According to HSE06, Zr on the In site next to N on the O site in bixbyite In2O3 in Ia-3 (most stable configuration of each charge state) (remark: the pair may not be bound; its two charges lie on unlike sites or axes; not checked against measurements) has a transition level above valence band (+2/0) of 1.46 eV, a pressure coefficient of the transition level's height above the valence band (+2/0) of -10 meV/GPa and a pressure coefficient of the transition level's depth below the conduction band (+2/0) of 47 meV/GPa.
According to rev-vdW-DF2, the band of the antisymmetric C-H stretch of CH3 bonded to Si (6 modes per cell) at the reacting site before the step O-SiMe3* + Sn(NMe2)4 → O-Sn(NMe2)3* + SiMe3(NMe2) (earlier: SiMe3(NMe2) binds at O-H and loses NMe2 as HNMe2) on α-cristobalite SiO2(101) surface with 4.9 single silanol groups per nm² (in-plane cell area of 1.6 nm²) has a mean length of the stretching bonds of 1.103 Å.
According to r2SCAN, a N3≡Ga• dangling bond near the HfO2/GaN(0001) interface (0.7 Å into the GaN from interface 1, the Ga face, (0001), of GaN against HfO2, total charge 0, reaction: Ga• + HF → Ga-F + H) (remark: one path at one site in one model; the released atom ends up bonded, not free; only H's modes are counted, with one too many at the saddle; not checked against measurements) has a zero-point correction to the forward barrier (with hydrogen) of -0.120 eV, a zero-point correction to the forward barrier (with deuterium) of -0.085 eV, a zero-point correction to the reverse barrier (with hydrogen) of -0.199 eV, a zero-point correction to the reverse barrier (with deuterium) of -0.141 eV, a zero-point correction to the reaction energy (with hydrogen) of 0.079 eV and a zero-point correction to the reaction energy (with deuterium) of 0.056 eV.
According to RPBE//rev-vdW-DF2, the elementary step Ru(acac)2(CO)2* → Ru(acac)2(CO)* + CO* on Ru(0001) with 13.2 Al nm⁻² preadsorbed (1.59 nm² cell, acac: acetylacetonate) (remark: the surface itself rearranges; the barrier may be far too high, as the path may not begin at the reactant's lowest pose; the search may have missed a lower arrangement of the layer) has an activation barrier from the adsorbed reactant of 1.41 eV.
According to r2SCAN-D4//ωB97X-D3(BJ), the gas-phase dissociation SeH(NHtBu) → SeH + NHtBu (remark: not checked against measurements) has a bond dissociation energy at 0 K of 2.06 eV.
At the LAK on r2SCAN geometries level, an O atom (bonded to 4 In; 3.99 Å from the defect) at an O vacancy (charge +2; the missing O was bonded to 4 In; nearest metals In at 2.1 Å, In at 2.2 Å, In at 2.5 Å, In at 2.7 Å and In at 3.0 Å) in amorphous InGaZnO_x (In/Ga/Zn molar ratio 10/1/1) (remark: such values missed their lab check; a learned potential made the glass; includes a lasting rearrangement of the glass) shows a quadrupole coupling C_Q of ¹⁷O of 2.77 MHz.
At the r2SCAN+rVV10 level, a surface O atom (bonded to 2 Hf, and to Nb of the adsorbate; 0.6 Å below the adsorbate-free surface's top heavy atom) beside intact adsorbed NbCl5 on hydroxylated monoclinic HfO2(-111), with 2.3 terminal OH and 2.3 bridging OH per nm² (coverage 0.76 per nm²) (remark: a bond of the surface opens) shows a shortest bond length O-Hf of 2.19 Å, a longest bond length O-Hf of 2.29 Å and a bond length O-Nb (to the adsorbate) of 1.86 Å.
At the ωB97M-V//r2SCAN+rVV10 level, the reaction La* + SMe2(g) → La(SMe2)* at a top La atom (originally bonded to 8 Cl) on LaCl3(10-10) (1.96 nm² cell) (remark: not checked against measurements) shows a reaction energy of the ligand's uptake of -1.07 eV.
At the r2SCAN level, cubic CdTe in F-43m (under uniaxial compression along [111], all other stress components relaxed) (remark: past the first instability in r2SCAN) shows a strain energy (at 26% compressive strain) of 343.2 meV/atom, a strain energy (at 28% compressive strain) of 393.6 meV/atom and a strain energy (at 30% compressive strain) of 445.7 meV/atom.
At the HSE06 on r2SCAN+rVV10 geometries level, zinc blende AlN co-doped with 12.5% Ga and 12.5% La on the cation sites (fully relaxed Al36Ga6La6N48 supercell, one special quasi-random structure) (remark: not checked against measurements) shows a highest filled level relative to the wurtzite phase's (aligned at the anions) of -0.06 eV and a lowest empty level relative to the wurtzite phase's (aligned at the anions) of -0.06 eV.
According to PBEsol, the zinc blende polymorph of Al0.75Sc0.25N with an anion-site P fraction of 4.17% (fully relaxed Al36Sc12P2N46 supercell, one special quasi-random structure) (remark: not checked against measurements) has an energy relative to the wurtzite phase of 96.5 meV per formula unit.
At the r2SCAN level, the Na interstitial at a 1SSF(4,2) on (0001) in hexagonal SiC in P6_3mc (6H polytype, Zhdanov stacking sequence running towards the silicon face, in the +1 charge state) (remark: not checked against measurements) shows a segregation energy (on the lowest site near the fault's middle, negative if bound, from the side of the polar fault on which the guest's energy is lower) of 0.044 eV.